First-principles data

YNaK2Cl6 (No. 148) by PET-MAD-S 1.6+D3(BJ) (machine-learned potential) (remark: doubtful: the cell and its end members may not have kept one structure) => formation energy referenced to the R-3 phases of K3YCl6 and Na3YCl6 -20.09 meV atom⁻¹
GaInScN3 (No. 156) by HSE06 => theoretical largest energy gap near the Fermi level 1.965 eV, theoretical HOMO-LUMO gap 1.965 eV
GaSrSi (No. 109), sodium dopant on a strontium site, 1 out of 10 by rev-vdW-DF2 => mean density of states in a window of roughly ±0.4 eV centred on E_F 0.442 states/eV per atom
Au15AgIn4 (P4/mmm), Zn substituting for In (site 2 of 2), 1 in 8 by PBEsol => substitution energy 0.02 eV
copper monoxide (CuO) (No. 87) by r2SCAN => formation enthalpy -0.63 eV/atom [measured: CuO (monoclinic, C2/c): formation enthalpy = -155.2 kJ/mol (298 K)]
ordered HfS1.5Se0.5 (No. 156), neutral hydrogen at an interstitial site, supercell of 24 atoms by r2SCAN+D3(BJ) => max. displacement of host atoms 0.108 Å
LaHBr2 (No. 194), ultrathin sheet, 1L by vdW-DF2 => cleavage energy 0.25 J/m²
TaSr3LiO6 (No. 167), cadmium dopant on a lithium site, 1 out of 4 by r2SCAN => theoretical largest energy gap near the Fermi level 3.249 eV, theoretical HOMO-LUMO gap 0.322 eV
Al3Zn3Ti2 (No. 47), neutral vacancy on the zinc sublattice (next to 6 Al, 4 Ti and 2 Zn), 32-atom simulation cell, with respect to the elemental phases by OFR2 (remark: doubtful: it includes the strain energy of another functional's geometry) => formation energy 1.84 eV
Ni2PdSc3 (No. 123), (110) slab, 6.7 Å thick by HSE06 => theoretical band-gap energy 0.00 eV
SnHgAg2S3Te (No. 8) by r2SCAN => volume 26.6 A^3/atom
ordered Zr0.5Ti0.5As (No. 160), neutral vacancy on the titanium sublattice, supercell of 28 atoms by GAM => mean density of states in a window of roughly ±0.4 eV centred on E_F 0.437 states/eV per atom
HfRhAs (Pnma) by PBEsol => Voigt–Reuss–Hill shear modulus 91.06 GPa, isotropic Young's modulus in the Voigt–Reuss–Hill (VRH) scheme 237.4 GPa, ν_H 0.304, longitudinal wave velocity of the polycrystalline aggregate 5.101 km/s, S-wave velocity of the polycrystalline material 2.708 km/s, elastic-constant Debye temperature T_D 358.4 K
HgZn3SeTe3 (Amm2), neutral Zn vacancy (next to 1 Se and 3 Te), 32-atom cell, from the pure elements by optPBE-vdW (remark: doubtful: it includes the strain energy of another functional's geometry) => formation energy 1.42 eV
Co3Si2 (No. 164) by PBEsol => cell parameter a 3.730 Å, c-axis length 4.658 Å, ρ 6.893 g/cc, average nearest-neighbour interatomic distance 2.265 Å, min. internuclear distance 2.250 Å
Fe3Ge (No. 225), (110) slab, 8.0 Å thick by r2SCAN => average nearest-neighbour interatomic distance 2.469 Å, slab thickness between the outermost nuclei 6.619 Å, min. internuclear distance 2.426 Å